{"formula": "yavapaiite-type BaGe(PO4)2", "sg": "C2/m", "case": "electrons", "xc": "HSE06+SOC", "thermopower S with 1e+18 carriers/cm³ at 900 K [μV/K]": -627, "thermopower S with 1e+19 carriers/cm³ at 900 K [μV/K]": -430, "thermopower S with 1e+20 carriers/cm³ at 900 K [μV/K]": -248, "thermopower S with 1e+21 carriers/cm³ at 900 K [μV/K]": -117}
{"formula": "MgBe2P2", "sg": "P-3m1", "case": "holes", "xc": "r²SCAN+SOC", "remark": "The undoped crystal's own electrons and holes change the coefficient by 10 μV/K or more up to 10¹⁸ per cm³ at 900 K, and the second set's often at heavier doping and lower temperature too. Those values hang on the gap, and on giving electrons and holes the same relaxation time. r2SCAN usually makes a gap too narrow. HSE06 gives these bands a gap of 1.26 eV", "thermopower S with 1e+18 carriers/cm³ at 900 K [μV/K]": 628, "thermopower S with 1e+19 carriers/cm³ at 900 K [μV/K]": 457, "thermopower S with 1e+20 carriers/cm³ at 900 K [μV/K]": 264, "thermopower S with 1e+21 carriers/cm³ at 900 K [μV/K]": 108}
{"formula": "Ta4Ir5Sb5", "sg": "I-4", "case": "electrons", "xc": "r²SCAN+SOC", "remark": "The undoped crystal's own electrons and holes change the coefficient by 10 μV/K or more up to 10¹⁸ per cm³ at 900 K, and the second set's often at heavier doping and lower temperature too. Those values hang on the gap, and on giving electrons and holes the same relaxation time. HSE06 gives these bands a gap of 1.53 eV", "thermopower S with 1e+18 carriers/cm³ at 900 K [μV/K]": -587, "thermopower S with 1e+19 carriers/cm³ at 900 K [μV/K]": -458, "thermopower S with 1e+20 carriers/cm³ at 900 K [μV/K]": -264, "thermopower S with 1e+21 carriers/cm³ at 900 K [μV/K]": -88}
{"formula": "Ba₄O₃F₂", "sg": "C2/m", "case": "valence-band holes", "xc": "r²SCAN+SOC", "remark": "The holes are so heavy that they may hop rather than move in bands, which the calculation assumes", "thermopower S with 1e+18 carriers/cm³ at 900 K [μV/K]": 795, "thermopower S with 1e+19 carriers/cm³ at 900 K [μV/K]": 596, "thermopower S with 1e+20 carriers/cm³ at 900 K [μV/K]": 398, "thermopower S with 1e+21 carriers/cm³ at 900 K [μV/K]": 198}